formula  symmetry  functional  volume [Å³ per atom]
BeZn2Si3As6  I-42d  r²SCAN  20.6